Computed values

We ran GGA-PBE on NaLaTi2O6 [P4/mmm] (remark: doubtful: it includes the strain energy of another functional's geometry) and found that its formation enthalpy is -3.02 eV atom⁻¹.